Computed values

[GLLB-SC] ScSb3Se4TeS (#6): calculated minimum direct energy gap = 1.012 eV